First-principles data

Formula; Space group; System; Method; Result
CaAsS3; P21/c, #14; -; r2SCAN+rVV10; "D_calc 3.06 g/cm³; decomposition energy ΔE_d (compound minus competing phases) 48 meV atom⁻¹; energy of cohesion 3.93 eV per atom"
Hf4GaN2; Cmcm; dilute P solute; r²SCAN; "N-site substitutional solution enthalpy of P -1.43 eV; ΔH_sol(P on N site) at saturation 1.10 eV; misfit volume of substitutional phosphorus on the nitrogen sublattice 13.9 Å3"